First-principles data

Q: What does r2SCAN+SOC give for the (100) surface of CaPdCuGa2 (space group I-4m2) (6.4 Å film)?
A: The electron work function is 3.85 eV.

Task: estimate the MACE-MPA-0 (machine-learned potential) result for La2Cu2Ga intermetallic (space group Immm) (remark: doubtful: it relaxed to a cell whose proportions differ from the given one's by over 8%).
Answer: enthalpy of formation -0.35 eV per atom